Relaxed structures from a DFT study of Mg on Ga's site next to Mn on Ga's site in GaN (P63mc)

They can include metastable forms, forms that only their symmetry keeps from distorting, and reference structures, such as a clean host or a free molecule. Many lattices were held, and may come from another functional. Learned potentials proposed many of the starting structures, and made any amorphous part.

A supercell with the defect (76 Ga, 1 Mg, 1 Mn and 78 N atoms, net moment 3 μB), relaxed in HSE06:
156
Lattice="11.1438 -2.7574 5.1846 -1.592 -8.2721 10.3692 6.3679 -5.5148 -10.3692" pbc="T T T"
N 7.96 -6.434 -8.415
Ga 6.37 -7.352 -7.779
N 6.37 -7.354 -5.82
N 9.547 -7.352 -5.814
N 12.73 -7.346 -5.813
N 4.789 -4.591 -5.81
Ga 6.37 -9.196 -5.184
Ga 4.777 -6.437 -5.186
Ga 7.957 -6.441 -5.187
Ga 11.143 -6.433 -5.184
N 6.361 -9.209 -3.23
N 9.545 -9.192 -3.229
N 12.732 -9.189 -3.235
N 15.922 -9.186 -3.225
N 4.772 -6.45 -3.24
N 7.924 -6.445 -3.202
N 11.131 -6.428 -3.227
N 3.201 -3.677 -3.24
N 6.434 -3.7 -3.191
Ga 4.767 -10.122 -2.59
Ga 7.956 -10.118 -2.589
Ga 11.144 -10.111 -2.595
Ga 14.326 -10.104 -2.597
Ga 6.339 -7.381 -2.583
Ga 9.555 -7.364 -2.583
Ga 12.733 -7.354 -2.596
Ga 15.921 -7.351 -2.589
Ga 4.758 -4.632 -2.565
Mn 7.971 -4.602 -2.607
N 8.067 -4.665 -0.798
N 4.703 -4.646 -0.665
N 6.365 -12.87 -0.636
N 4.77 -10.119 -0.635
N 7.954 -10.11 -0.636
N 11.148 -10.112 -0.64
N 14.332 -10.102 -0.642
N 3.168 -7.375 -0.637
N 6.355 -7.367 -0.637
N 9.566 -7.375 -0.639
N 12.741 -7.352 -0.642
N 11.167 -4.595 -0.641
N 3.186 -1.839 -0.636
Ga 4.771 -11.956 -0.002
Ga 11.144 -11.95 -0.001
Ga 7.956 -11.948 0.001
Ga 14.332 -11.939 0.002
Ga 6.36 -9.201 0.004
Ga 9.556 -9.207 0.001
Ga 12.737 -9.191 -0.002
Ga 7.963 -6.475 -0.029
Ga 4.754 -6.433 -0.002
Ga 11.15 -6.436 -0.002
Ga 14.331 -6.431 -0.002
Ga 3.185 -3.69 -0.006
Mg 6.36 -3.671 -0.034
Ga 1.596 -0.924 -0.004
N 7.962 -6.426 1.923
N 11.15 -6.434 1.948
N 9.546 -3.684 1.923
N 9.551 -14.703 1.96
N 14.326 -11.953 1.956
N 4.776 -11.949 1.958
N 7.958 -11.947 1.959
N 11.142 -11.948 1.957
N 3.181 -9.195 1.959
N 6.366 -9.191 1.958
N 9.551 -9.191 1.954
N 12.736 -9.19 1.953
N 1.591 -6.434 1.953
N 4.771 -6.437 1.954
N 3.183 -3.677 1.956
N 6.376 -3.682 2.01
Ga 6.37 -12.871 2.585
Ga 9.551 -12.87 2.592
Ga 12.732 -12.872 2.594
Ga 4.775 -10.111 2.593
Ga 7.96 -10.108 2.59
Ga 11.143 -10.11 2.592
Ga 14.32 -10.118 2.597
Ga 3.184 -7.351 2.591
Ga 12.742 -7.353 2.595
Ga 6.366 -7.344 2.579
Ga 9.551 -7.348 2.581
Ga 1.595 -4.593 2.588
Ga 4.791 -4.588 2.587
Ga 7.946 -4.588 2.593
Ga 11.142 -4.595 2.583
Ga 6.368 -1.857 2.589
Ga 3.187 -1.841 2.588
N 14.324 -15.63 4.541
N 1.598 -10.111 4.543
N 7.96 -10.105 4.547
N 11.14 -10.11 4.546
N 3.185 -7.356 4.546
N 12.716 -7.352 4.545
N 6.369 -7.346 4.535
N 9.545 -7.349 4.536
N 1.591 -4.597 4.546
N 11.141 -4.592 4.539
N 6.374 -12.873 4.551
N 9.545 -12.863 4.557
N 12.729 -12.873 4.55
N 4.783 -10.115 4.556
N 4.768 -4.598 4.554
N 7.968 -4.598 4.554
Ga 12.732 -14.71 5.183
Ga 4.792 -11.951 5.171
Ga 14.32 -11.957 5.187
Ga 7.96 -11.937 5.175
Ga 11.143 -11.946 5.182
Ga 3.186 -9.191 5.182
Ga 6.373 -9.177 5.178
Ga 9.555 -9.183 5.18
Ga 12.735 -9.19 5.181
Ga 1.595 -6.434 5.184
Ga 4.775 -6.432 5.182
Ga 7.959 -6.43 5.184
Ga 11.137 -6.43 5.178
Ga 3.183 -3.681 5.183
Ga 6.366 -3.677 5.171
Ga 9.553 -3.677 5.187
N 12.735 -14.706 7.143
N 11.134 -11.945 7.138
N 3.19 -9.201 7.13
N 6.378 -9.168 7.125
N 9.56 -9.177 7.135
N 1.593 -6.44 7.138
N 4.773 -6.434 7.138
N 7.963 -6.427 7.138
N 11.145 -6.428 7.136
N 7.936 -11.908 7.158
Ga 9.553 -12.867 7.784
Ga 12.732 -12.867 7.776
Ga 1.6 -10.115 7.783
Ga 4.798 -10.064 7.804
Ga 7.963 -10.066 7.781
Ga 11.144 -10.104 7.776
Ga 0.001 -7.357 7.779
Ga 3.185 -7.356 7.781
Ga 6.37 -7.336 7.782
Ga 9.555 -7.341 7.776
N 7.963 -10.095 9.728
N 11.146 -10.109 9.73
N 4.784 -10.018 9.705
N 3.174 -7.337 9.732
N 6.38 -7.33 9.732
N 9.554 -7.348 9.731
Ga 7.992 -11.932 10.339
Ga 11.159 -11.945 10.371
Ga 3.196 -9.185 10.365
Ga 6.357 -9.173 10.369
Ga 9.557 -9.184 10.371
N 11.15 -11.953 12.324
N 6.368 -9.188 12.326
N 9.551 -9.2 12.324
Ga 7.952 -10.116 12.951
